First-principles data

Compound	Space group	Method	Result
TiH₂Te₂	C2/m	r2SCAN+rVV10	mean atomic volume 23 Å^3/atom
Sc₆Fe₂Ru	Immm	r²SCAN	largest sphere-integrated spin magnetic moment 2.36 μ_B
Ca₃Zn₂Sn₄	C2/m	r²SCAN	DOS(E_F) (with SOC) 0.18 per eV per atom
W₆Mn₆C	Fd3̄m	r²SCAN	theoretical energy band gap 0.0 eV
Sc2NiAs2	P63mc	r²SCAN	As 4p orbital occupancy per atom 4.1; As 4p-band center vs. E_F (occupied states) -3.96 eV
CeLuO₃	Pnma	r2SCAN+U	m_e*[010] 9.2 m0; electron mass parallel to the a-axis 10 m0; electron effective mass m_e* along the c direction 17 m0
CsNa₂MnO₄	I4̄2m	r2SCAN+U	density of states effective mass for electrons 15 m0; conduction-band effective DOS at 300 K 1.5e+21 cm^-3; ΔE to next CB (same spin) 0.00 eV; hole effective mass m_p* 2.4 m0; m_dh* 3.6 m0; hole effective density of states (Nv) at 300 K 1.7e+20 cm^-3
CuSeS	Pmn2₁	r²SCAN	density of states at the Fermi energy 0.45 per eV per atom